Simulation summary

Within HSE, Mn6GaGe (P-6m2) is found to have an E_f of -0.01 eV atom⁻¹.